Computed values

InAl3AsSb3 (space group Pm), neutral As-on-Sb antisite (next to 4 Al), 32-atom cell, from the pure elements
functional: r²SCAN
formation energy E<sub>f</sub>: -0.37 eV

hexagonal Y<sub>4</sub>SnC<sub>2</sub>Bi (space group P-6m2, no. 187), V<sub>Y</sub> (q = 0) (site 2 of 2), supercell size: 32 atoms, reference: pure elements
functional: GGA-PBEsol
remark: doubtful
formation energy E<sub>f</sub>: 5.15 eV

rhombohedral La<sub>2</sub>CoSi (space group R3m, no. 160), Si<sub>i</sub> (q = 0), supercell size: 28 atoms, reference: pure elements
functional: PET-OMat-S (machine-learned potential)
formation energy E<sub>f</sub>: -0.89 eV

Ti3AlN2 (space group P63/mmc), neutral N vacancy, 48-atom cell, from the pure elements
functional: r²SCAN+rVV10
formation energy E<sub>f</sub>: 4.05 eV

tetragonal BaPdSn<sub>3</sub> (space group I4mm, no. 107), Pd<sub>i</sub> (q = 0), supercell size: 25 atoms, reference: pure elements
functional: rev-vdW-DF2
remark: doubtful: it includes the strain energy of another functional's geometry
formation energy E<sub>f</sub>: 0.43 eV

hexagonal TaNb<sub>3</sub>C<sub>2</sub>N<sub>2</sub> (space group P-6m2, no. 187), V<sub>Ta</sub> (q = 0), supercell size: 32 atoms, reference: pure elements
functional: LDA
remark: doubtful: it includes the strain energy of another functional's geometry
formation energy E<sub>f</sub>: 5.10 eV

rhombohedral Cu<sub>4</sub>Al<sub>3</sub> (space group R-3, no. 148), Al<sub>Cu</sub> (q = 0) (next to 6 Al and 8 Cu), 28-atom cell, Cu-rich growth conditions
functional: PET-MAD-S 1.6 (machine-learned potential)
formation energy E<sub>f</sub>: 0.77 eV

orthorhombic ordered Ga<sub>0.75</sub>Al<sub>0.25</sub>As (space group Pmm2, no. 25), Al<sub>Ga</sub> (q = 0) (site 2 of 2), supercell size: 32 atoms, reference: pure elements
functional: rVV10
remark: doubtful: it includes the strain energy of another functional's geometry
formation energy E<sub>f</sub>: -0.35 eV

rhombohedral KBO<sub>2</sub> (space group R-3c, no. 167), V<sub>B</sub> (q = 0), supercell size: 48 atoms, reference: pure elements
functional: HSE06
formation energy E<sub>f</sub>: 9.14 eV

Ag2PO4 (space group I4/mmm), neutral Ag vacancy, 28-atom cell, from the pure elements
functional: mBEEF
remark: doubtful: it includes the strain energy of another functional's geometry
formation energy E<sub>f</sub>: 1.00 eV

rhombohedral Au<sub>3</sub>Al<sub>2</sub> (space group R-3m, no. 166), V<sub>Au</sub> (q = 0) (12-fold site), 35-atom cell, Au-rich growth conditions
functional: HSE06
remark: doubtful: it includes the strain energy of another functional's geometry
formation energy E<sub>f</sub>: 0.78 eV

IrB3 (space group P-6m2), neutral B vacancy (4-fold site), 72-atom cell, Ir-rich
functional: vdW-DF-cx
remark: doubtful: it includes the strain energy of another functional's geometry
formation energy E<sub>f</sub>: 0.26 eV